When the (1 1 1) L12 Pt$_3$Co surface (8.8 Å film) is calculated with HSE06, the work function is 5.2 eV.